rev-vdW-DF2 predicts that Hf4Ni3P8 (No. 115) has a mean density of states in a window of roughly ±0.4 eV centred on EF of 0.412 states/eV per atom. DFT (PBEsol) gives the (11-20) surface of NiAg2Cu4 (R3m) (4.0 Å film) a surface energy γ of 1.58 J m⁻².